Calculated properties

the reaction Ru(Me-amd)* + O* → Ru* + CH3NC(CH3)(O)NCH3* on Ru(10-15), Me-amd: N,N'-dimethylacetamidinate
functional: r²SCAN+rVV10//rev-vdW-DF2
remark: the same calculation in rev-vdW-DF2 missed its lab check; the saddle has no imaginary mode on a rigid slab; the saddle is only one stage's, and another may be higher; the barrier may be too low, as DFT didn't follow the whole path; DFT didn't follow the whole path
ETS − EIS, with the reactants adsorbed separately as the initial state: 2.68 eV

the reaction cyclo[C(CCH2)CHCH(O)CHCHCH]* + O* → cyclo[C(CCH)CHCH(O)CHCHCH]* + OH* on Mo(111)
functional: optB88-vdW//rev-vdW-DF2
remark: the same calculation in rev-vdW-DF2 missed its lab check
ETS − EIS, with the reactants adsorbed separately as the initial state: 1.11 eV